| crystal | space group | case | measured | method | remark | result |
|---|---|---|---|---|---|---|
| monoclinic Al<sub>4</sub>GeO<sub>8</sub>(001) slab | C2/m | t<sub>film</sub> = 15.1 Å | - | HSE06@PBE | - | ionization potential 7.89 eV |
| orthorhombic ordered Zr<sub>0.5</sub>Ti<sub>0.5</sub>Si<sub>2</sub> | Amm2 | Hf substitutional on Ti (Hf<sub>Ti</sub>), sublattice concentration 1/5 | - | PBE | - | electronic DOS in a window of about ±0.4 eV centered on the Fermi energy 0.275 states/eV per atom |
| monoclinic Mg<sub>5</sub>ZnO<sub>6</sub> | Cm | neutral Mg vacancy (V<sub>Mg</sub>) (site 5 of 5), 36-atom simulation cell | - | LDA | - | total spin moment per cell 0.000 μ_B; maximum atom-resolved spin moment 0.000 μ_B |
| NiZnAl4 | I422 | - | - | r2SCAN | - | electronic DOS in a window of about ±0.4 eV centered on the Fermi energy 0.353 states/eV per atom |
| hexagonal zirconium tribromide | P6<sub>3</sub>/mcm | neutral Br vacancy (V<sub>Br</sub>), Zr-rich environment, 24 atoms per supercell | - | PBE+D3(BJ) | - | formation enthalpy 1.78 eV |
| orthorhombic CoNiSi<sub>2</sub>(010) slab | Pmn2<sub>1</sub> | t<sub>film</sub> = 5.2 Å | - | PBE | - | average nearest-neighbor distance 2.280 Å; film thickness (nucleus to nucleus) 4.332 Å; shortest interatomic distance 2.268 Å |
| monoclinic Al<sub>3</sub>PAsSb | Cm | - | - | PBEsol | - | shortest interatomic distance 2.373 Å |
| paratellurite (tellurium dioxide) | - | P substitutional on O (P<sub>O</sub>), sublattice concentration 1/16 | undoped TeO2 (α, P41212): optical gap = 3.75 eV | HSE06 | - | calculated largest energy gap near the Fermi level 1.061 eV; calculated HOMO-LUMO energy gap ΔE<sub>HL</sub> 0.953 eV; total spin moment per cell 1 μ_B; maximum atom-resolved spin moment 0.345 μ_B |
| monoclinic germanium dioxide(001) slab | C2/m | t<sub>film</sub> = 12.8 Å | - | PBE | - | ionization potential 7.39 eV |
| tetragonal Au<sub>8</sub>Pb<sub>3</sub>Ge | P-4m2 | - | - | SevenNet-l3i5 (machine-learned potential) | doubtful: the cell and its end members may not have kept one structure | ΔH<sub>mix</sub> relative to Au<sub>2</sub>Pb (Fd-3m) and Au<sub>2</sub>Ge (Fd-3m) -7.158 meV per atom |
| hexagonal YGa<sub>2</sub> | P6/mmm | Cd substitutional on Ga (Cd<sub>Ga</sub>), sublattice concentration 1/16 | - | vdW-DF-cx | - | electronic DOS in a window of about ±0.4 eV centered on the Fermi energy 0.437 states/eV per atom |
| hexagonal ordered Ta<sub>0.5</sub>Nb<sub>0.5</sub>C(11-20) slab | P-6m2 | t<sub>film</sub> = 3.7 Å | - | RPBE | doubtful: it includes the strain energy of another functional's geometry | E<sub>surf</sub> 1.92 J/m2 |